Crystal	Space group	Case	Method	Remark	Result
K2TiRuC6	No. 225	-	PBEsol	without LO-TO splitting	highest Γ-point phonon frequency 778 cm-1
Pb3S2Cl2	No. 12	-	PBEsol	-	electron band mass 0.29 m₀
yttrium dialuminide	No. 191	+2% isotropic strain within the (0001) plane	HSE06	-	minimum optical phonon frequency ω_min at the Γ point (imaginary modes negative) 159.2 cm-1
FeCo2PdN	No. 123	+2.25% shear, axes [110] and [001]	OFR2	-	DOS within ~0.2 eV of E_F 0.657 states/eV per atom; spin polarization P close to the Fermi level -60.08 %; maximum local spin moment 2.781 Bohr magnetons; energy difference ΔE with respect to the unstrained lattice 1.445 meV/atom; τ 1.785 GPa